Computed values

| Formula | Space group | measured | Functional | Modulus of rigidity [GPa] | Young's modulus E [GPa] | Poisson's ratio | Density [g cm⁻³] | Bulk modulus B [GPa] | Universal anisotropy factor AU |
|---|---|---|---|---|---|---|---|---|---|
| PuNi3-type GdFe3 | R-3m | - | r2SCAN | 52.1 | 134 | 0.28 | 8.45 | 103 | 0.13 |
| AuIr2Nb2 | P4/mbm, #127 | - | r2SCAN | 63.4 | 174 | 0.37 | 15.1 | 228 | 0.76 |
| SnPd2Ca2 | C2/c, #15 | - | r2SCAN | 24.5 | 65.4 | 0.33 | 5.99 | 65.1 | 0.26 |
| Sn2ScCuS5 | Cmc21, #36 | - | r2SCAN | 26.6 | 68.1 | 0.28 | 4.18 | 50.4 | 0.38 |
| SrLaSi4 | I-4m2 | - | r2SCAN | 47.7 | 117 | 0.22 | 4.19 | 68.7 | 0.21 |
| YScN2 | P4/mmm | - | r2SCAN | 143 | 341 | 0.19 | 5.12 | 186 | 0.01 |
| NbCaB4 | P6/mmm, #191 | - | r2SCAN | 191 | 430 | 0.13 | 4.67 | 191 | 0.14 |
| Pt2Mn | I41/amd, #141 | - | r2SCAN | 89.1 | 234 | 0.31 | 16.5 | 206 | 0.43 |
| IrCa6Te2 | P-62m, #189 | - | r2SCAN+rVV10 | 24.0 | 59.8 | 0.24 | 4.33 | 38.8 | 0.24 |
| Pd3Mo | R-3m, #166 | - | r2SCAN | 54.4 | 150 | 0.38 | 11.5 | 207 | 3.1 |
| Sr2NiIrIn4 | Amm2 | - | r2SCAN | 29.9 | 76.1 | 0.27 | 7.70 | 52.6 | 0.89 |
| ScHf2NbCo8 | R3m | - | r2SCAN | 80.3 | 209 | 0.30 | 9.96 | 178 | 0.33 |
| Ga2ZnSe2S2 | P1, #1 | - | r2SCAN | 29.6 | 73.5 | 0.24 | 4.49 | 47.4 | 0.94 |
| Pd2Ag2Zn | I4/mmm | - | r2SCAN | 44.3 | 120 | 0.35 | 10.6 | 134 | 1.4 |
| Sn2MgLa6S14 | P3, #143 | - | r2SCAN | 28.8 | 74.3 | 0.29 | 4.55 | 58.9 | 0.69 |
| Ga2PtY | Cmcm, #63 | - | r2SCAN | 59.6 | 153 | 0.28 | 9.60 | 114 | 0.67 |
| SnGaSr2S5 | Cmc21, #36 | - | r2SCAN | 20.4 | 53.4 | 0.31 | 4.06 | 46.9 | 1.6 |
| V6ZrGe6 | P6/mmm, #191 | - | r2SCAN | 116 | 280 | 0.21 | 7.13 | 162 | 0.00 |
| HgCdSe4C4N4 | I-4, #82 | - | r2SCAN | 3.5 | 9.2 | 0.31 | 3.79 | 6.1 | 2.6 |
| GeTe2O6 | C2/c, #15 | - | r2SCAN | 10.2 | 24.4 | 0.19 | 3.70 | 4.9 | 15 |
| InPdDy | P-62m, #189 | - | r2SCAN | 30.3 | 82.3 | 0.36 | 9.85 | 96.4 | 0.71 |
| Sc2NTe | R-3m, #166 | - | r2SCAN | 69.3 | 173 | 0.25 | 5.54 | 115 | 0.04 |
| rhombohedral AgBiSe2 | R-3m | AgBiSe2 (P-3m1): density = 7.95 g/cm³ (300 K, X-ray density) | r2SCAN | 20.0 | 54.1 | 0.35 | 7.93 | 60.8 | 0.31 |
| SrZnMnP2O8 | P-1, #2 | - | r2SCAN+U | 39.3 | 102 | 0.30 | 4.16 | 81.4 | 0.66 |
| TiHfCSb | P63mc, #186 | - | r2SCAN | 55.2 | 147 | 0.33 | 9.26 | 149 | 2.8 |
| Ag3Ca6Si5 | Cm, #8 | - | r2SCAN | 34.5 | 86.4 | 0.25 | 3.63 | 57.9 | 0.14 |
| GaSc2YN | P4/mmm, #123 | - | r2SCAN | 83.5 | 199 | 0.19 | 4.78 | 109 | 0.10 |
| Pd4WTi5 | P4/mmm, #123 | - | r2SCAN | 35.2 | 98.6 | 0.40 | 8.91 | 163 | 2.1 |
| C13H15AlN2 | P-1, #2 | - | r2SCAN+rVV10 | 5.4 | 14.0 | 0.29 | 1.34 | 10.4 | 3.8 |
| BaNpP2O8 | C2/c, #15 | - | r2SCAN | 30.4 | 80.7 | 0.33 | 5.94 | 77.0 | 2.5 |
| Al4Pd5Nb | P4/mmm, #123 | - | r2SCAN | 63.6 | 171 | 0.34 | 8.35 | 179 | 1.5 |
| FeGa2Se2S2 | C2 | - | r2SCAN | 25.8 | 64.9 | 0.26 | 4.34 | 44.7 | 1.0 |